Q: What does r2SCAN+SOC give for triclinic Sr4Sn4O11 in P1, No. 1?
A: The Seebeck coefficient S of the undoped material in its most conductive direction at 900 K is -8 μV/K.

Q: What does HSE06+SOC give for orthorhombic SrYAgTe2S in Cmcm, No. 63?
A: The S_undoped(600 K) is 4 μV/K.

Task: estimate the HSE06+SOC result for monoclinic Cu2HfTe3 in C2/m, No. 12.
Answer: Seebeck coefficient S of the undoped material in its most conductive direction at 900 K -12 μV/K

Q: What does r2SCAN+SOC give for orthorhombic RhPO4 in Imma, No. 74 (remark: The undoped crystal's own electrons and holes change the coefficient by 10 μV/K or more up to 10¹⁸ per cm³ at 900 K, and the second set's often at heavier doping and lower temperature too. Those values hang on the gap, and on giving electrons and holes the same relaxation time. r2SCAN usually makes a gap too narrow. HSE06 gives these bands a gap of 3.14 eV)?
A: The intrinsic Seebeck coefficient along the a axis at 900 K is 153 μV/K.

Task: estimate the r2SCAN+SOC result for Ba3P4 in Fdd2 (remark: The undoped crystal's own electrons and holes change the coefficient by 10 μV/K or more up to 10¹⁸ per cm³ at 600 K and up to 10¹⁹ at 900 K, and the second set's often at heavier doping and lower temperature too. Those values, of which some even have their sign reversed, hang on the gap, and on giving electrons and holes the same relaxation time. r2SCAN usually makes a gap too narrow. HSE06 gives these bands a gap of 1.09 eV).
Answer: S_undoped(300 K) -108 μV/K

Task: estimate the r2SCAN+SOC result for orthorhombic ordered GeTe0.8S0.2 in Imm2, No. 44 (remark: The undoped crystal's own electrons and holes change the coefficient by 10 μV/K or more up to 10¹⁹ per cm³ at 600 K and up to 10¹⁹ at 900 K, and the second set's often at heavier doping and lower temperature too. Those values hang on the gap, and on giving electrons and holes the same relaxation time. r2SCAN usually makes a gap too narrow).
Answer: intrinsic Scc(900 K) 37 μV/K

Q: What does HSE06+SOC give for hexagonal GeSe?
A: The intrinsic Scc(900 K) is 30 μV/K.

Q: What does r2SCAN+SOC give for Ti2InC in P63/mmc (remark: The undoped crystal's own electrons and holes change the coefficient by 10 μV/K or more up to 10²¹ per cm³ at 300 K, up to 10²¹ at 600 K and up to 10²¹ at 900 K, and the second set's often at heavier doping and lower temperature too. Those values hang on the overlap, and on giving electrons and holes the same relaxation time. r2SCAN can close a real gap. HSE06 gives these bands no gap)?
A: The intrinsic Scc(300 K) is -6 μV/K.

Task: estimate the r2SCAN+SOC result for Cu3Ta7O19 in P63/m (remark: The undoped crystal's own electrons and holes change the coefficient by 10 μV/K or more up to 10¹⁸ per cm³ at 900 K, and the second set's often at heavier doping and lower temperature too. Those values hang on the gap, and on giving electrons and holes the same relaxation time. r2SCAN usually makes a gap too narrow. In the DFT code and without spin-orbit coupling, HSE06 gives these bands a gap of 2.45 eV).
Answer: intrinsic Seebeck coefficient along the a axis at 600 K -603 μV/K, intrinsic Scc(600 K) -1221 μV/K and intrinsic Scc(900 K) -850 μV/K

Task: estimate the r2SCAN+SOC result for rhombohedral ordered BaZr0.5Ti0.5S3 in R-3m, No. 166 (remark: The undoped crystal's own electrons and holes change the coefficient by 10 μV/K or more up to 10¹⁸ per cm³ at 300 K, up to 10¹⁹ at 600 K and up to 10²⁰ at 900 K, and the second set's often at heavier doping and lower temperature too. Those values, of which some even have their sign reversed, hang on the gap, and on giving electrons and holes the same relaxation time. r2SCAN usually makes a gap too narrow. HSE06 gives these bands a gap of 0.64 eV).
Answer: intrinsic Seebeck coefficient along the a axis at 900 K -5 μV/K

Q: What does r2SCAN+SOC give for Zr3AlC2 MAX phase in P63/mmc (remark: The undoped crystal's own electrons and holes change the coefficient by 10 μV/K or more up to 10²¹ per cm³ at 300 K, up to 10²¹ at 600 K and up to 10²¹ at 900 K, and the second set's often at heavier doping and lower temperature too. Those values hang on the overlap, and on giving electrons and holes the same relaxation time. r2SCAN can close a real gap. HSE06 gives these bands no gap)?
A: The intrinsic Scc(300 K) is -3 μV/K, the intrinsic Scc(600 K) is -6 μV/K and the intrinsic Scc(900 K) is -12 μV/K.

Task: estimate the r2SCAN+SOC result for tetragonal Ba2Ca2BiSbS in I4mm, No. 107 (remark: The undoped crystal's own electrons and holes change the coefficient by 10 μV/K or more up to 10¹⁸ per cm³ at 600 K and up to 10¹⁹ at 900 K, and the second set's often at heavier doping and lower temperature too. Those values hang on the gap, and on giving electrons and holes the same relaxation time. r2SCAN usually makes a gap too narrow. HSE06 gives these bands a gap of 0.56 eV).
Answer: S_undoped(300 K) -3 μV/K